| Crystal | Space group | Theory | Mean atoms-in-molecules (AIM) basin volume for N [Å³] | Mean atoms-in-molecules (AIM) basin volume for H [Å³] | Mean atoms-in-molecules (AIM) basin volume for Ni [Å³] | Mean atoms-in-molecules (AIM) basin volume for C [Å³] | Mean atoms-in-molecules (AIM) basin volume for O [Å³] |
|---|---|---|---|---|---|---|---|
| C22H24N4NiO8 | P-1 | r2SCAN+rVV10 | 12.2 | 4.6 | 8.9 | 10.1 | 17.0 |